Calculated properties

rev-vdW-DF2 predicts that an ordered monolayer of the phosphonic acid C18H39O3P (R-PO(OH)2 → RPO3H* + ½ H2, R = octadecyl) on bare CoSi2(111), ending in a Si-Co-Si trilayer (4.1 molecules per nm², 2 per cell) (remark: not checked against measurements) has a substrate work function before coating of 5.32 eV.
BEEF-vdW on rev-vdW-DF2 geometries gives an ordered monolayer of the amine C12H27N (R-NH2 → RNH2*, R = dodecyl) on theta-TaN(0001) terminated by Ta (5.38 molecules per nm², 2 per cell) (remark: not checked against measurements) a substrate work function before coating of 5.25 eV.
optB88-vdW on rev-vdW-DF2 geometries gives an ordered monolayer of the phosphonic acid C18H39O3P (R-PO(OH)2 → RPO3* + H2, R = octadecyl) on bare Ir(111) substrate (5.24 molecules per nm², 1 per cell) (remark: not checked against measurements; noisy by about 0.05 eV) a substrate work function before coating of 5.77 eV.
rev-vdW-DF2 predicts that an ordered monolayer of the phosphonic acid C12H27O3P (R-PO(OH)2 → RPO3H* + ½ H2, R = dodecyl) on bare Ti(0001) (3.37 molecules per nm², 1 per cell) (remark: not checked against measurements; r2SCAN+rVV10's magnetism here may be an artefact) has a substrate work function before coating of 4.60 eV.
optB88-vdW on rev-vdW-DF2 geometries gives an ordered monolayer of the thiol C12H23F3S (R-SH → RS* + ½ H2, R = 12,12,12-trifluorododecyl) on bare Al(111) substrate (3.63 molecules per nm², 1 per cell) (remark: not checked against measurements; noisy by about 0.05 eV) a substrate work function before coating of 4.23 eV.
optB88-vdW on rev-vdW-DF2 geometries predicts that an ordered monolayer of the alkyne C8H6 (R-C≡CH → RCC* + ½ H2, R = phenyl) on bare Cu(100) substrate (5.26 molecules per nm², 2 per cell) (remark: not checked against measurements; noisy by about 0.05 eV) has a substrate work function before coating of 4.83 eV.
optB88-vdW on rev-vdW-DF2 geometries gives an ordered monolayer of the amine C18H39N (R-NH2 → RNH2*, R = octadecyl) on bare Au(111) substrate (5.49 molecules per nm², 2 per cell) (remark: not checked against measurements; noisy by about 0.05 eV; without the herringbone reconstruction) a substrate work function before coating of 5.49 eV.
rev-vdW-DF2 predicts that an ordered monolayer of the thiol C4H10S (R-SH → RS* + H*, R = butyl, H* on a surface anion) on bare (110)-oriented RuO2 surface (3.4 molecules per nm², 2 per cell) (remark: not checked against measurements; r2SCAN+rVV10's magnetism here may be an artefact) has a substrate work function before coating of 5.68 eV.
optB88-vdW on rev-vdW-DF2 geometries gives an ordered monolayer of the thiol C12H10S (R-SH → RS* + ½ H2, R = biphenyl-4-yl) on bare (110)-oriented NiAl surface (3.46 molecules per nm², 2 per cell) (remark: not checked against measurements; noisy by about 0.05 eV) a substrate work function before coating of 4.89 eV.